We ran ωB97M(2) with measured sublimation enthalpies on MoCl₄ (g) + 2 CH₃OH (g) = Mo (s) + 2 HCHO (g) + 4 HCl (g) (remark: the same calculation in ωB97M-V missed its lab check) and found that its 298 K reaction enthalpy is 1.61 eV. When the reaction Ru(MeCp)2(g) + 10/3 HCHO(g) → Ru(s) + 6 C2H2(g) + 10/3 CO(g) + 13/3 H2(g) is calculated with ωB97M(2) with measured sublimation enthalpies (remark: the same calculation in ωB97M-V missed its lab check), the 298 K reaction enthalpy is 13.45 eV. We ran ωB97M-V with measured sublimation enthalpies and rev-vdW-DF2's formation energy of the solid on the reaction Ni(iPr-amd)2(g) + 2 SiH3N(CH3)2(g) → NiSi2(s) + 2 CH3CH(CH3)NC(CH3)NC(CH3)CH3(g) + 2 CH3NCH2(g) + 5 H2(g) (iPr-amd: N,N'-diisopropylacetamidinate) (remark: this method missed its lab check) and found that its 298 K reaction enthalpy is 2.08 eV. We ran ωB97M(2) with measured sublimation enthalpies on the reaction Ir(MeCp)(cod)(g) + 75/2 O3(g) → Ir(s) + 14 CO2(g) + 75/2 O2(g) + 19/2 H2O(g) (cod: 1,5-cyclooctadiene) (remark: the same calculation in ωB97M-V missed its lab check) and found that its 298 K reaction enthalpy is -149.95 eV. When the conversion of Rh(CH₂CHCH₂)₃(g) + 15/2 HCHO(g) to Rh(s) + 9/2 C₂H₄(g) + 15/2 CO(g) + 6 H₂(g) is calculated with ωB97M-V with measured sublimation enthalpies (remark: this method missed its lab check), the 298 K reaction enthalpy is -0.43 eV.